First-principles data

| Compound | Symmetry | System | Method | Result |
|---|---|---|---|---|
| intermetallic BaCd | - | (110) thin film, ca. 9 Å thick | DFT-PBEsol | electronic DOS in a window of about ±0.2 eV centered on the Fermi energy 0.954 states/eV per atom |
| SnPtSe4 | C2/m | sheet, 3 layers | optB88-vdW | EA 5.04 eV |
| In$_{2}$Al$_{3}$N$_{5}$ (indium aluminum nitride) | C2 | (100) facet, 7.3 Å thick layer | DFT (r2SCAN) | computed band-gap energy 0.66 eV |
| SrCaTe4 | P4/nbm | neutral Sr vacancy, 24-atom cell | DFT-PBEsol | computed HOMO-LUMO gap 0.000 eV |
| BaLaNO | Pmc2$_{1}$ | neutral N self-interstitial, 32-atom supercell, referenced to the pure elements | DFT-PBEsol | defect formation energy 0.11 eV |
| ScSCl | Pmmn | nanosheet, thickness of 2 layers | r2SCAN+D3(BJ) | energy of cleavage 0.26 J/m^2 |
| Li2HgBr4 | P-42m | - | DFT (r2SCAN) | unit-cell parameter a 5.930 angstrom; cell parameter along the c axis 5.808 angstrom |
| Co7Ni2Cu | P3m1 | - | MACE-MPA-0 (machine-learned potential) | stiffness matrix element C44 69.99 GPa; Poisson's ratio (Hill) 0.303 |